Calculated properties

## monoclinic SnSi<sub>2</sub>Ge<sub>3</sub> (space group Cc)
SOGGA results
theoretical largest energy gap near the Fermi level: 0.296 eV
theoretical gap between the highest occupied and lowest unoccupied levels: 0.296 eV

## tetragonal MnPt<sub>7</sub> (space group I4/mmm), neutral Mn vacancy (V<sub>Mn</sub>), supercell size: 32 atoms
GGA-PBEsol results
near-Fermi-level density of states (DOS, window half-width ≈ 0.4 eV): 1.109 states/eV per atom
spin polarisation near the Fermi level: 1.90 %
maximum local spin moment: 3.992 Bohr magnetons